Computed values

crystal  case  method  remark  result
bare tungsten(110)  reaction C8H10N* + H2 → PhNMe2 + H* at a full inhibitor layer of N,N-dimethylaniline (bound by PhNMe2 → C8H10N* + ½ H2; 2.0 per nm²), surface cell area 1.48 nm², p = 10 Pa  transition-state theory on rev-vdW-DF2//r2SCAN+rVV10  r2SCAN+rVV10 missed its lab check on layers' densities and losses  Arrhenius activation energy of the reaction from the adsorbed state at 250 °C 0.42 eV; decadic logarithm of the rate coefficient in s⁻¹ for reaction out of the adsorbed state at 250 °C 5.9; lg of the reactive collision probability at the surface at 250 °C -14.3
bare ruthenium(0001)  reaction TiBr4 → TiBr3* + Br* at a full inhibitor layer of (dimethylamino)trimethylsilane (bound by SiMe3(NMe2) → SiC5H14N* + ½ H2; 1.9 per nm²), surface cell area 1.57 nm², p = 10 Pa  transition-state theory on rev-vdW-DF2//r2SCAN+rVV10  not checked against measurements; from a constrained structure, not a true saddle; the adsorbed precursor is ionized, so this holds only at about one per cell; the inhibitors move aside, over an unknown barrier; the top may be a constrained point on the way into the layer; with estimated vibrations  Arrhenius activation energy of the reaction from the adsorbed state at 400 °C 0.37 eV; decadic logarithm of the rate coefficient in s⁻¹ for reaction out of the adsorbed state at 400 °C 10.0; log10 of the gross forward rate per site in s⁻¹ at 400 °C, not corrected for the reverse reaction 1.0
clean (100) surface of TiN  reaction [C6H6N]* + Mo(CO)6 → [C6H6N]Mo(CO)5* + CO at a full inhibitor layer of aniline (bound by aniline → C6H6N* + ½ H2; 4.5 per nm²), less one molecule per cell,, surface cell area 1.78 nm², p = 10 Pa  transition-state theory on rev-vdW-DF2//r2SCAN+rVV10  not checked against measurements; its electronic state is in doubt; with estimated vibrations  Arrhenius activation energy of the reaction from the adsorbed state at 250 °C 1.61 eV; decadic logarithm of the rate coefficient in s⁻¹ for reaction out of the adsorbed state at 250 °C -5.7
amorphous HfO2 with 6.7 OH per nm²  reaction Hf(NMe2)4 → HfC8H24N4(H)* (in which the surface's O-H bond parts, with what it took from the surface in brackets; Hf(NMe2)4 = tetrakis(dimethylamido)hafnium) at a full inhibitor layer of benzotriazole (bound by benzotriazole + OH* → C6H4N3* + H2O; 4.2 per nm²), 1.19 nm² cell, gas at 10 Pa  transition-state theory on HSE06-D3(BJ)//r2SCAN+rVV10  not checked against measurements; one patch of a glass that a learned potential made; the inhibitors move aside, over an unknown barrier; with estimated vibrations  Arrhenius activation energy of the reaction from the adsorbed state at 250 °C 2.58 eV; decadic logarithm of the rate coefficient in s⁻¹ for reaction out of the adsorbed state at 250 °C -15.0; lg of the reactive collision probability at the surface at 250 °C -27.0
bare platinum(111)  reaction Ru(acac)3 → Ru(acac)2* + acac* (Ru(acac)3 = tris(acetylacetonato)ruthenium), surface cell area 1.67 nm², p = 10 Pa  transition-state theory on rev-vdW-DF2//r2SCAN+rVV10  this method missed its lab check on sticking probabilities; a higher saddle may lie on the way; its electronic state is in doubt; the adsorbed molecule has a nearly broken bond; the saddle may be that of another motion  Arrhenius activation energy of the reaction from the adsorbed state at 250 °C 0.86 eV; decadic logarithm of the rate coefficient in s⁻¹ for reaction out of the adsorbed state at 250 °C 3.9; log10 of the gross forward rate per site in s⁻¹ at 250 °C, not corrected for the reverse reaction 3.7
bare copper(111)  reaction Ru(C6H6)(chd) → C12H13Ru* + H* (by C-H scission; Ru(C6H6)(chd) = (benzene)(1,3-cyclohexadiene)ruthenium) at a full inhibitor layer of butanethiol (bound by BuSH → C4H9S* + ½ H2; 6.1 per nm²), less one molecule per cell,, surface cell area 1.48 nm², p = 10 Pa  transition-state theory on optB88-vdW//r2SCAN+rVV10  not checked against measurements; with estimated vibrations  Arrhenius activation energy of the reaction from the adsorbed state at 250 °C 2.80 eV; decadic logarithm of the rate coefficient in s⁻¹ for reaction out of the adsorbed state at 250 °C -13.4; log10 of the backward rate constant (s⁻¹) at 250 °C 9.4; lg of the reactive collision probability at the surface at 250 °C -25.0
bare iridium(111)  reaction MoF6 → MoF5* + F*, surface cell area 1.02 nm², p = 10 Pa  transition-state theory on r2SCAN+rVV10  this method missed its lab check on sticking probabilities; a higher saddle may lie on the way; the adsorbed molecule has a nearly broken bond; the saddle may be that of another motion  Arrhenius activation energy of the reaction from the adsorbed state at 250 °C 0.20 eV; log10(A / s⁻¹) for the reaction from the adsorbed state at 250 °C 12.8; decadic logarithm of the rate coefficient in s⁻¹ for reaction out of the adsorbed state at 250 °C 10.8; log10 of the gross forward rate per site in s⁻¹ at 250 °C, not corrected for the reverse reaction 4.2
amorphous SiO2 with 4.1 OH/nm²  reaction O-H* + Ru(EtCp)(NC4H4) → O-Ru(EtCp)* + pyrrole (Ru(EtCp)(NC4H4) = (ethylcyclopentadienyl)(pyrrolyl)ruthenium) at a full inhibitor layer of (dimethylamino)trimethylsilane (bound by SiMe3(NMe2) + H* → SiC3H9* + C2H7N; 2.8 per nm²), less one molecule per cell,, surface cell area 1.45 nm², p = 10 Pa  transition-state theory on HSE06-D3(BJ)//r2SCAN+rVV10  not checked against measurements; from a constrained structure, not a true saddle; one patch of a glass that a learned potential made; the slab has a lower form; the top may be a constrained point on the way into the layer; with estimated vibrations  Arrhenius activation energy of the reaction from the adsorbed state at 250 °C 1.24 eV; decadic logarithm of the rate coefficient in s⁻¹ for reaction out of the adsorbed state at 250 °C -0.1; log10 of the backward rate constant (s⁻¹) at 250 °C 7.1; lg of the reactive collision probability at the surface at 250 °C -11.7
native oxide of molybdenum, modeled as amorphous MoO3 with 4.1 OH per nm²  reaction O-H* + MoCl5 → O-MoCl4* + HCl at a full inhibitor layer of (dimethylamino)trimethylsilane (bound by SiMe3(NMe2) + H* → SiC3H9* + C2H7N; 2.7 per nm²), surface cell area 1.46 nm², p = 10 Pa  transition-state theory on optB88-vdW//r2SCAN+rVV10  not checked against measurements; a surface atom is drawn up, over an unknown barrier; from a constrained structure, not a true saddle; may be too low, as electrons probably enter the slab's coarsely sampled conduction band; one patch of a glass that a learned potential made; the true top may be higher; with estimated vibrations  Arrhenius activation energy of the reaction from the adsorbed state at 400 °C 0.40 eV; decadic logarithm of the rate coefficient in s⁻¹ for reaction out of the adsorbed state at 400 °C 10.2; lg of the reactive collision probability at the surface at 400 °C -1.8
Si(100)-(2×1) with H-Si-Si-H surface dimers (one H per dimer atom)  reaction Si-H* + Ru(acac)2(CO)2 → Si-Ru(acac)(CO)2* + Hacac (Ru(acac)2(CO)2 = bis(acetylacetonato)dicarbonylruthenium), surface cell area 2.36 nm², p = 10 Pa  transition-state theory on r2SCAN+rVV10  this method missed its lab check on sticking probabilities; the saddle may be that of another motion  Arrhenius activation energy of the reaction from the adsorbed state at 250 °C 1.49 eV; log10(A / s⁻¹) for the reaction from the adsorbed state at 250 °C 12.8; decadic logarithm of the rate coefficient in s⁻¹ for reaction out of the adsorbed state at 250 °C -1.6; log10 of the backward rate constant (s⁻¹) at 250 °C -1.2; lg of the reactive collision probability at the surface at 250 °C -15.7
bare Mo(110)  reaction MoF6 → MoF4* + F* + F* at a full inhibitor layer of acetylacetone (enol) (bound by Hacac → C5H7O2* + ½ H2; 3.3 per nm²), 1.54 nm² cell, gas at 10 Pa  transition-state theory on optB88-vdW//r2SCAN+rVV10  not checked against measurements; each molecule is taken to wait as the bound ion; the adsorbed precursor is ionized, so this holds only at about one per cell; the inhibitors move aside, over an unknown barrier; with estimated vibrations  Arrhenius activation energy of the reaction from the adsorbed state at 400 °C 0.94 eV; decadic logarithm of the rate coefficient in s⁻¹ for reaction out of the adsorbed state at 400 °C 5.3; log10 of the gross forward rate per site in s⁻¹ at 400 °C, not corrected for the reverse reaction 4.0
OH-terminated wz-CoO(0001), 5.7 bridge-bonded OH per nm², a model for cobalt's native oxide  reaction O-H* + MoO2Cl2 → O-MoO2Cl* + HCl at a full inhibitor layer of 3-hexyne (bound by hexyne + H* → C6H11*; 2.8 per nm²), less one molecule per cell,, surface cell area 1.40 nm², p = 10 Pa  transition-state theory on optB88-vdW//r2SCAN+rVV10  not checked against measurements; this method nearly closes the oxide's gap; with estimated vibrations  Arrhenius activation energy of the reaction from the adsorbed state at 400 °C 0.67 eV; decadic logarithm of the rate coefficient in s⁻¹ for reaction out of the adsorbed state at 400 °C 7.4; lg of the reactive collision probability at the surface at 400 °C 0.0